* triclinic C19H15NO6S4 (P-1, #2), at 0.5 GPa: rVV10 (remark: without LO-TO splitting) highest-frequency Γ mode without LO–TO splitting 3130 cm-1
* hexagonal ScZn4Zr (P63mc, #186): GGA-PBEsol (remark: without LO-TO splitting) highest-frequency Γ mode without LO–TO splitting 264 cm-1
* cubic CoCuIrNb (F-43m, #216): MACE-MPA-0 (machine-learned potential) (remark: without LO-TO splitting) highest-frequency Γ mode without LO–TO splitting 193 cm-1
* Pd2Ni3In2 (C2/m): GGA-PBEsol (remark: without LO-TO splitting) highest-frequency Γ mode without LO–TO splitting 218 cm-1
* trigonal CdHgSe3Zn (P3m1, #156): DFT-LDA (remark: without LO-TO splitting) highest-frequency Γ mode without LO–TO splitting 241 cm-1
* hexagonal PtRhRu6 (P-6m2, #187): GGA-PBEsol (remark: without LO-TO splitting) highest-frequency Γ mode without LO–TO splitting 246 cm-1
* orthorhombic Mo3Nb3W2 (Immm, #71): PET-OMat-S (machine-learned potential) (remark: without LO-TO splitting) highest-frequency Γ mode without LO–TO splitting 260 cm-1
* AgCu3Bi3 (I4mm): MACE-MPA-0 (machine-learned potential) (remark: without LO-TO splitting) highest-frequency Γ mode without LO–TO splitting 139 cm-1